DFT results

Formula & Theory & Remark & Result \\
\hline
film of Ba$_2$ZrS$_4$(001) on triclinic HfZrO$_4$(001) [baddeleyite (001)] & r²SCAN+rVV10 & - & work of separation 1.14 J/m²; shortest distance across 2.63 Å; interface dipole -1.51 eV \\
Al0.75Ga0.25N/GaN on GaN(0001) & HSE06 + SOC & - & electron barrier from the first layer into the second -0.906 eV; calculated first layer's gap 4.54 eV; calculated second layer's gap 3.22 eV \\
film of BaGeF$_6$(11$\bar{2}$0) on GeSe(100) & r²SCAN+rVV10 & - & work of separation 0.236 J/m²; shortest distance across 2.92 Å; interface dipole -0.0625 eV \\
P21/c SrNb2O6(010) on R3m BaTiO3(11-20) & r²SCAN+rVV10 & - & work of separation 2.08 J/m²; shortest distance across 1.90 Å; interface dipole 0.0814 eV \\
film of LaBi(100) on PdS(100) & r²SCAN+rVV10 & - & shortest distance across 2.69 Å; interface dipole -1.27 eV \\
film of TiN(100) on As$_2$Se$_3$(010) & r²SCAN+rVV10 & - & shortest distance across 2.69 Å; interface dipole -1.92 eV \\
SrAgP(10$\bar{1}$2) contacted by Al(100) & r²SCAN+rVV10 with HSE06 band edges & this method failed a lab check: a barrier's change between two metals on one substrate & electron barrier 0.904 eV; hole barrier 0.0390 eV \\
BiClTe on WSi2N4 & r²SCAN+rVV10 with HSE06 band edges & - & electron barrier from the lower sheet into the upper -1.44 eV \\